Simulation summary

Formula & System & Functional & Remark & Result \\
\hline
a-SiC:H with 42 at.% H (modeled as Si$_{40}$C$_{44}$H$_{60}$) & reaction Si-H + HCl → Si-Cl + H2 of one molecule with one Si-H bond, at one 1.51 Å bond picked as typical, with the attacked Si bonded to 1 H and 3 C, and the leaving H to 1 Si, at the transition state & r2SCAN+rVV10 & the glass is a bond-switching model & Bader charge on the attacked Si atom 2.68 e; Bader charge on the leaving H atom -0.19 e; net Bader charge on the reacting molecule's Cl -0.71 e; Bader charge q(H) of the transferred atom 0.13 e \\
the aqueous equilibrium [Al(SO4)(H2O)5]⁺ ⇌ [Al(SO4)(OH)(H2O)4] + H⁺ & ligand, in any protonation state: sulfate & r2SCAN-D4/SMD//B3LYP-D4 with 12 explicit outer waters & the same calculation in ωB97M-V/SMD missed its lab check; the method's mean absolute error on like measurements is 2.6 log units & pK_a at 25 °C 4.4 \\
Ga$_{2}$O$_{3}$ in the amorphous phase & Ga atom (bonded to 4 O and 1 H; to 6 O without the defect; 1.90 Å from the defect) at an O vacancy holding one H (charge -1; as H on metal; the missing O was bonded to 4 Ga; nearest metals Ga at 1.2 Å, Ga at 1.5 Å, Ga at 3.2 Å, Ga at 3.4 Å and Ga at 3.4 Å) & LAK on r2SCAN geometries & such values missed their lab check; a learned potential made the glass; metals trap two of the electrons, and in HSE06 such forms are almost never as stable as charge +1; the sign means little, as η is near 1 & ⁷¹Ga C_Q -19.0 MHz \\
hydroxylated monoclinic ZrO2(-111), with 4.5 bridging OH per nm² & reaction O-H* + Hf(MeCp)2Me(OMe) → O-Hf(MeCp)2(OMe)* + CH4 (Hf(MeCp)2Me(OMe) = methoxo(methyl)bis(methylcyclopentadienyl)hafnium), 1.33 nm² cell & rev-vdW-DF2//r2SCAN+rVV10 & not checked against measurements; other bonds change too & energy of the adsorbed products relative to the separated reactants -2.91 eV; overall reaction energy, separated reactants to separated products -2.75 eV; desorption energy E$_{des}$ of the gas-phase product 0.17 eV \\